DFT results

| Formula | Symmetry | System | Functional | Remark | Result |
|---|---|---|---|---|---|
| MgCl2(10-14) | - | reaction Mg* + Cl* + HBr(g) → MgBr* + HCl(g) at a top Mg atom (originally bonded to 5 Cl), 1.56 nm² cell | HSE06-D3(BJ)//r2SCAN+rVV10 | not checked against measurements | reaction energy of the ligand's uptake -0.08 eV |
| amorphous SiO2 with 4.1 OH per nm² | - | reaction O-H* + Hf(NMe2)4 → O-Hf(NMe2)3* + HNMe2 (Hf(NMe2)4 = tetrakis(dimethylamido)hafnium) at a full inhibitor layer of 1,3-diisopropylimidazol-2-ylidene (bound by IiPr + H* → C9H17N2*; 0.7 per nm²), 1.45 nm² cell | HSE06-D3(BJ)//r2SCAN+rVV10 | not checked against measurements; from a constrained structure, not a true saddle; one patch of a glass that a learned potential made; the slab has a lower form | transition-state energy (relative to the separated reactants) -1.12 eV; activation barrier (from the adsorbed state) 0.29 eV |
| amorphous oxide with a metal composition of In:Ga:Zn = 3:2:1 | - | 13 O atoms (those within 4 Å of the defect) at an O vacancy holding one H (charge -1; as H on metal; the missing O was bonded to 3 In and 1 Ga; nearest metals Ga at 1.6 Å, In at 1.7 Å, In at 2.3 Å, In at 2.5 Å and Ga at 3.7 Å) | r2SCAN meta-GGA | not checked against measurements; a learned potential made the glass; it may ionize in a larger cell; metals trap two of the electrons, and in HSE06 such forms are almost never as stable as charge +1; without the cell's charged background, about 0.2 eV higher per unit of positive charge | mean initial-state O 1s binding-energy shift (relative to the same atoms without the defect) -0.18 eV |
| a stack of α-In2Se3-type In2S3 (fourfold side down), α-In2Se3-type In2S3 (fourfold side up) and α-In2Se3-type In2S3 (fourfold side down) (bottom to top) in AbBcA BcAaB AbBcA stacking | - | sites lettered from the bottom, anions in capitals | rev-vdW-DF2 | not checked against measurements | calculated band gap 0.7 eV |
| an O vacancy in amorphous In-Ga oxide (In:Ga = 3:1) | - | 180-atom sample no. 7 | HSE06 (relaxed in HSE06) + transition-state theory with r2SCAN prefactors | a learned potential made the glass; not checked against measurements | activation energy of the defect's diffusivity (charge +2, 100 to 400 °C) 1.54 eV; log10 of the diffusivity's Arrhenius prefactor in cm²/s (charge +2, 100 to 400 °C) -3.3 |
| gaseous Cd2Cl4 in the saturated vapor over solid CdCl2 | - | layered structure, space group R-3m, 1 formula unit per primitive cell | r2SCAN-D4//rev-vdW-DF2 | the same calculation in rev-vdW-DF2 missed its lab check on differences between like compounds; melting and decomposition are ignored | mole fraction (at the temperature where the vapor pressure is 1 Torr) 0.0056 |
| amorphous oxide with a metal composition of In:Ga:Zn = 2:1:1 | - | O vacancy (charge +1; the missing O was bonded to 1 In, 2 Ga and 1 Zn; nearest metals Ga at 1.8 Å, Ga at 1.9 Å, In at 2.2 Å, Zn at 2.2 Å and In at 3.7 Å) | HSE06 hybrid DFT | not checked against measurements; a learned potential made the glass | energy relative to the mean of the two neighbouring charge states (positive if this form is never stable) 1.62 eV |
| clean NiSi(010) (Pnma setting, b the shortest axis) | - | reaction BuSH → C4H9S* + H* (by C-H scission; BuSH = butanethiol), 1.13 nm² supercell | optB88-vdW//r2SCAN+rVV10 | r2SCAN+rVV10 missed its lab check on barriers; the slab has a lower form | activation barrier (from the adsorbed state) 1.19 eV; transition-state energy (relative to the separated reactants) -0.02 eV |
| amorphous InGaZnO4 (cooled at 270 K/ps) | - | O atom (bonded to 1 In, 1 Ga and 2 Zn at 1.84 to 2.18 Å), defect-free, quenched sample 4 | r2SCAN with semicore states | such values missed their lab check; a learned potential made the glass; the sign means little, as η is near 1 | quadrupole coupling C_Q of ¹⁷O 2.51 MHz |
| amorphous Ga2O3 | - | Ga atom (with a share of the trapped electrons; neighbours O at 1.81, 1.93 and 1.95 Å; nearest metal Ga at 2.42 Å; 1.34 Å from the defect) at an O vacancy (charge 0; the missing O was bonded to 3 Ga; nearest metals Ga at 1.3 Å, Ga at 1.8 Å, Ga at 1.9 Å, Ga at 3.2 Å and Ga at 3.4 Å) | HSE06 ΔSCF on r2SCAN geometries | not checked against measurements; a learned potential made the glass; includes a lasting rearrangement of the glass | core-level Ga 2p binding-energy shift (relative to its element's mean in the defect-free film) -0.46 eV |
| reaction Ti(CH3CH(CH3)O)2* → Ti(CH3CH(CH3)O)(CH3C(CH3)O)* + H* on N/Ti-terminated TiN(100) | - | - | optB88-vdW//rev-vdW-DF2 | the same calculation in rev-vdW-DF2 missed its lab check; the barrier may be too low, as DFT didn't follow the whole path; the top lies below the separated reactants or products | activation barrier from the adsorbed reactant 0.85 eV |
| hexagonal aluminum nitride AlN | P63mc, No. 186 | In substituting for Al at a c-type threading screw dislocation (TSD), b = [0001], line direction [0001], lowest-energy core found, one defect every 10.0 Å along the line | r2SCAN meta-GGA | - | distance from In to its nearest atom (at the core, charge 0) 2.26 Å; Löwdin charge of In (at the core, charge 0) 1.03 e; distance of its best site from the core's centre (charge 0) 1.9 Å; excess Voronoi volume of its best site in the clean core (charge 0) 18.8 % |
| gallium nitride GaN | - | magnesium atom occupying a gallium lattice site (Mg_Ga), charge 0, spin 1/2, about C1 symmetry, nucleus: Ga with 4 N at 1.91 to 1.96 Å, 3.8 Å from the atom with the most spin, mean of 2 alike | DD-PBE0 on HSE06 geometries | may not be the lowest state of this charge; the cell is far too small for this state; the isotropic part lacks core polarization | isotropic ⁶⁹Ga hyperfine coupling a -21.7 MHz; axial ⁶⁹Ga hyperfine coupling b (A∥ = a + 2b) 1.14 MHz |
| ferroelectric Pca2_1 ZrO2(001) film sandwiched between Ir(111) electrodes under short-circuit conditions | - | 8 cation planes thick, fcc Ir strained to fit the film, abrupt single-domain model, polarization counted from cubic fluorite, planes counted from the interface that the polarization points away from | r2SCAN+rVV10 | not checked against measurements; the electrode is strained by up to 6.2% | density of states at the Fermi level in cation plane 7 0.0051 per eV per cation; density of states at the Fermi level in cation plane 8 0.068 per eV per cation |
| gas-phase dissociative electron attachment e⁻ + AlMe(CF3) → Al(CF3)⁻ + CH3 | - | - | r2SCAN-D4//ωB97X-D3(BJ) | not checked against measurements | thermochemical threshold energy at 0 K 1.12 eV |
| ligand redistribution IrCl3(g) + Si2H6(g) → IrHCl2(g) + SiH3SiH2Cl(g) | - | - | ωB97X-D3(BJ) | - | Ir-H distance (new bond in the first product) 1.54 Å; Ir-H Mayer bond order (new bond in the first product) 0.98; Hirshfeld charge on the Ir in the first product 0.21 e; Si-Cl distance (new bond in the second product) 2.06 Å; Si-Cl Mayer bond order (new bond in the second product) 1.11; Hirshfeld charge on the Si at the reaction site in the second product 0.25 e |
| the gas-phase dissociation SiI3⁺ → SiI2 + I⁺ | - | - | ωB97M-V//ωB97X-D3(BJ) | not checked against measurements | dissociation energy at 0 K 4.49 eV |
| interstitial C at the Σ5 (310)[001] symmetric tilt grain boundary in fluorite CoSi2 | - | with 1.12 solute atoms per square nanometre | RPBE | not checked against measurements; a lower structure may exist | segregation energy from the same sort of site in bulk CoSi2 (negative if bound) (most stable site) -1.46 eV |
| HfO2:Bi (12.5 cat%) in the monoclinic P21/c phase with compensating V_O on 3.12% of sites | - | relaxed lattice parameters and positions (zero stress), one Hf28Bi4O62 SQS, no configurational averaging | DFT-LDA | not checked against measurements | mean optical permittivity 5.15 |
| a-In-Ga-O (cation ratio In:Ga = 1:1) | - | O atom (bonded to 2 In and 1 Ga; 3.20 Å from the defect) (the higher in shift of 2 such) at an O vacancy (charge 0; the missing O was bonded to 2 In and 1 Ga; nearest metals In at 1.6 Å, In at 1.8 Å, Ga at 2.2 Å, Ga at 3.6 Å and Ga at 3.7 Å) | r2SCAN meta-GGA | not checked against measurements; a learned potential made the glass; with the core hole its sign may differ | initial-state O 1s binding-energy shift (relative to its element's mean in the defect-free film) -0.33 eV; initial-state O 1s binding-energy shift (relative to the same atom without the defect) -0.18 eV |
| CO/t-MoSi2(112) (Si-terminated) | - | - | optB88-vdW//rev-vdW-DF2 | the same calculation in rev-vdW-DF2 missed its lab check | adsorption energy (negative if bound) -0.73 eV; formation energy (against CH4(g), H2O(g) and H2(g)) 1.90 eV |
| gas-phase ion-pair formation e⁻ + AlMe2(NiPr2) → AlMe2⁻ + NiPr2⁺ (rearranged) + e⁻ | - | - | ωB97M-V//ωB97X-D3(BJ) | not checked against measurements | thermochemical threshold energy at 0 K 8.24 eV |
| a 3-atom Ta cluster on Cu(100) | - | lowest form found, unreacted with the surface | DFT (PBEsol) | the same calculation in r2SCAN+rVV10 missed its lab check | binding energy per atom against isolated adatoms (positive if bound) 1.56 eV; energy to detach one atom as an isolated adatom 2.48 eV; energy per atom relative to the bulk metal 2.11 eV; binding energy per atom against free atoms (positive if bound) 6.82 eV |
| gaseous BeH2 | - | name: beryllium dihydride | ωB97M-V without VV10//ωB97X-D3(BJ) | - | dipole moment 0.00 D |